DFT results

Compound  Case  Functional  Remark  Result
gaseous W(OMe)4  name: tetramethoxotungsten  PBE0-D3(BJ)//ωB97X-D3(BJ)  not checked against measurements  IE_v 6.61 eV; ionization energy (adiabatic) 5.90 eV; adiabatic EA 0.26 eV; first VDE of the corresponding monoanion 1.08 eV
gaseous AlH2Et⁻  doublet, anion of: ethyldihydridoaluminium  ωB97X-D3(BJ)  -  Al Hirshfeld charge -0.12 e; Hirshfeld atomic charge of each terminal H bound to the Al centre -0.24 e; Hirshfeld charge of the ethyl ligand -0.40 e; integrated spin density on the Al atom (Hirshfeld partitioning) 0.82; Hirshfeld spin population per terminal H on the central Al 0.04; net Hirshfeld spin population (α − β) on CH2CH3 0.10
PH3 adsorbed on bare Ge(100), with buckled dimers (p(2×2))  coverage 0.78 per nm², intact  rev-vdW-DF2//r2SCAN+rVV10  the same calculation in r2SCAN+rVV10 missed its lab check  adsorption energy, negative when adsorption is favourable -0.83 eV
amorphous In-Ga-Zn oxide (In:Ga:Zn = 10:1:1)  In atom (bonded to 5 O; 3.24 Å from the defect) at an O vacancy holding two H (charge +2; as one H on metal and a hydroxyl; the missing O was bonded to 4 In; nearest metals In at 2.1 Å, In at 2.2 Å, In at 2.3 Å, In at 2.3 Å and In at 3.4 Å)  LAK on r2SCAN geometries  such values missed their lab check, which had only other elements; a learned potential made the glass; the sign means little, as η is near 1  ¹¹⁵In NQCC (C_Q) 190 MHz
amorphous indium gallium oxide with an atomic In:Ga ratio of 2:1  O atom (bonded to 1 In and 3 Ga; 3.07 Å from the defect) at interstitial H (charge +1; as a hydroxyl; nearest metals Ga at 2.5 Å, Ga at 2.6 Å, Ga at 2.6 Å, In at 2.8 Å and In at 2.9 Å)  r2SCAN  not checked against measurements; a learned potential made the glass; without the cell's charged background, about 0.2 eV higher per unit of positive charge; with the core hole its sign may differ  O 1s binding energy shift in the initial-state approximation, relative to the O mean in the pristine film -0.06 eV; O 1s binding energy shift in the initial-state approximation, relative to the same atom without the defect 0.08 eV
amorphous In-Ga oxide (In:Ga = 1:1)  O atom (bonded to 3 In and 1 Ga; 3.22 Å from the defect) at interstitial H (charge -1; as a hydroxyl; nearest metals Ga at 2.4 Å, Ga at 2.5 Å, In at 2.7 Å, In at 2.7 Å and Ga at 2.7 Å)  r2SCAN  not checked against measurements; a learned potential made the glass; metals trap two of the electrons, and in HSE06 such forms are almost never as stable as charge +1; includes a lasting rearrangement of the glass; without the cell's charged background, about 0.2 eV higher per unit of positive charge; with the core hole its sign may differ  O 1s binding energy shift in the initial-state approximation, relative to the O mean in the pristine film 0.03 eV; O 1s binding energy shift in the initial-state approximation, relative to the same atom without the defect 0.05 eV
interstitial H near the interface of Si3N4 on Si(001)  0.2 Å into the Si from interface 2, bonded to 1 N at charge +1, bonded to 1 Si at charge -1  TASK  one site in one model; shallow levels aren't counted; its depth differs with its charge  charge state of lowest formation energy over the whole Si band gap 1 e
exit-channel complex of the gas-phase TaCl5 + SiCl3 → TaCl4 + SiCl4 abstraction  doublet  r2SCAN-D4//ωB97X-D3(BJ)  not checked against measurements; strong spin-orbit coupling is left out  ΔH_298 with respect to the isolated reactants -57.5 kJ/mol
adsorbed Cr(CO)6 on a fluorinated monoclinic HfO2 (-111) surface carrying 18.3 F atoms per nm²  coverage 0.76 per nm², intact  r2SCAN+rVV10  the surface is metastable, as it has a lower form; a bond of the surface opens  surface distortion energy 0.32 eV; adsorbate distortion energy 0.07 eV; interaction energy (E_int) of the distorted fragments, adsorbate and surface -1.07 eV; nonlocal dispersion component of E_ads -0.45 eV
removal of one bromine atom from an isolated NH2Br molecule to leave NH2  -  PBE0-D3(BJ)//ωB97X-D3(BJ)  not checked against measurements  BDE at 0 K 2.13 eV
BO* on mixed Ru/Si-terminated RuSi(110) (CsCl structure)  -  optB88-vdW//rev-vdW-DF2  the same calculation in rev-vdW-DF2 missed its lab check  formation energy relative to BH3(g), H2O(g) and H2(g) -1.70 eV
amorphous SiO2 with 4.1 OH/nm²  tris(acetylacetonato)ruthenium adsorbed on a full inhibitor layer of bis(dimethylamino)dimethylsilane (bound by SiMe2(NMe2)2 + H* → SiC4H12N* + C2H7N; 2.1 per nm²), 1.45 nm² cell  rev-vdW-DF2//r2SCAN+rVV10  not checked against measurements; crowded by its periodic images; one patch of a glass that a learned potential made; the slab has a lower form  non-dissociative adsorption energy (negative if bound) -0.82 eV
clean (001)-oriented C54 TiSi2 surface  In atom (bonded to 3 C, and to 2 Si of the surface) of intact adsorbed InMe3, coverage 0.64 per nm²  PBEsol ΔSCF on r2SCAN+rVV10 geometries  its lab check passed, but had no case like this; the thin slab distorts; the surface is metastable, as it has a lower form; its calibration, in a metal, may not carry over; at best metastable, as a reacted form is lower  In 3d5/2 binding energy (referenced to the Fermi level, calibrated to one measured line) 443.82 eV
erbium-doped wurtzite AlN (4.17% of cation sites)  stress-free, one quasi-random Al46Er2N48 cell, uniform polarization reversal through the layered hexagonal structure  r2SCAN+rVV10  this method missed its lab check; real films switch at far lower fields  homogeneous-switching coercive field from the path's steepest slope, forward 30.4 MV/cm; intrinsic coercive field from the maximum slope of the switching path, backward 30.4 MV/cm
reaction dmap* → CH3N(CH3)CH2C(CH3)O* + H* on Ni-terminated δ-Ni2Si(100) (axes b < a < c)  dmap: 1-dimethylamino-2-propoxide  RPBE//rev-vdW-DF2  not checked against measurements  energy change of the surface reaction, each species adsorbed on its own 0.43 eV
Pca2₁ HfO2 with 3.12% Mg on cation sites, compensated by vacancies on 1.56% of O sites  stress-free, one quasi-random Hf31MgO63 cell  r2SCAN+rVV10  -  unit-cell volume per cation site 33.10 Å³; d_polar, anion average, referenced to fluorite sites 0.274 angstrom
MoFCl5⁺ → MoCl5⁺ + F (gas phase)  -  ωB97M-V//ωB97X-D3(BJ)  not checked against measurements  0 K dissociation energy 1.89 eV
amorphous In-Ga-Zn oxide (In:Ga:Zn = 1:3:2)  O atom (bonded to 1 Ga and 2 Zn; to 1 In, 1 Ga and 1 Zn without the defect; 2.84 Å from the defect) at interstitial H (charge +1; as a hydroxyl; nearest metals Ga at 2.3 Å, Zn at 2.7 Å, In at 2.7 Å, Ga at 2.9 Å and In at 2.9 Å)  LAK on r2SCAN geometries  such values missed their lab check; a learned potential made the glass  ¹⁷O quadrupole coupling C_Q (eQV_zz/h) 4.18 MHz
amorphous In-Ga-Zn-O (In:Ga:Zn = 4:1:1)  O atom (bonded to 3 In and 1 Ga; 2.98 Å from the defect) at an O vacancy holding one H (charge +1; as H on metal; the missing O was bonded to 1 In and 2 Ga; nearest metals Ga at 1.8 Å, In at 2.3 Å, Ga at 2.7 Å, In at 3.6 Å and In at 3.6 Å)  HSE06 on r2SCAN geometries  such values missed their lab check; a learned potential made the glass  ¹⁷O quadrupole coupling C_Q (eQV_zz/h) -1.42 MHz
beta-gallium oxide  oxygen–gallium divacancy (V_O–V_Ga), charge 0, spin 1/2, on the Ga site with 4 O at a mean 1.84 Å and the O site with 3 Ga at a mean 1.91 Å, about Cs symmetry, nucleus: Ga with 4 O at 1.81 to 1.89 Å, 3.29 Å from the atom with the most spin, mean of 2 alike  HSE06  -  ⁶⁹Ga quadrupole coupling constant 18.0 MHz; asymmetry parameter of the electric-field-gradient (EFG) tensor 0.50; net unpaired spin inside the atomic Voronoi polyhedron -0.001 electrons
amorphous In-Ga-Zn oxide (In:Ga:Zn = 2:1:3)  In atom (bonded to 6 O; 3.09 Å from the defect) at interstitial H (charge -1; as H on metal; nearest metals Zn at 1.6 Å, Zn at 1.9 Å, Zn at 2.1 Å, Zn at 2.3 Å and Zn at 3.0 Å)  r2SCAN  such values missed their lab check, which had only other elements; a learned potential made the glass; usually not the lowest form at this charge  ¹¹⁵In NQCC (C_Q) -143 MHz; EFG tensor asymmetry 0.64
manganese at the coincidence-lattice interface of rhodium (111) with the titanium-terminated (111) face of TiN  one solute atom per 1.00 nm², matched at 16:13 surface cells, rotated by 13.9°, TiN strained by -0.4% and -0.4%  r2SCAN  this method missed its lab check; an idealized interface, with no sites tried inside the TiN; the conductor would break within itself first  solute-induced change in the work of separation per solute atom in the Rice-Wang model, solute on the Rh side after fracture (negative = embrittling) -0.25 eV; change in work of separation per unit area (solute on the Rh fracture surface) -0.04 J/m^2
OH⁻ formation via Pd atom loss upon electron attachment to gas-phase Pd(OH)  -  B2GP-PLYP-D3(BJ)//ωB97X-D3(BJ)  not checked against measurements  thermodynamic energy threshold E_thr at 0 K 0.47 eV
single Ru adatom on the Ta(110) surface whose outermost layer is one-quarter Si  -  RPBE  not checked against measurements; a lower route may have been missed; the added element's arrangement is assumed  Ed (hopping, easiest direction) 1.254 eV